DFT results

## La2BiSbO8 [I-4]
SevenNet-0 (machine-learned potential) results
remark: doubtful: the cell and its end members may not have kept one structure
LaBiO₄–LaSbO₄ mixing energy (I41/a endmembers as reference): 12.10 meV atom⁻¹